Simulation summary

A (101) slab of Fe4Pt5Ni (space group P4/mmm, tetragonal) (film thickness 10.6 Å) was studied in EAM (force field), where its surface energy γ equals 2.71 J m-2. Within HSE06 hybrid DFT, a (010) slab of CaYCuTe3 (space group P21/m, monoclinic) (film thickness 4.2 Å) is found to have a surface energy γ of 0.43 J m-2.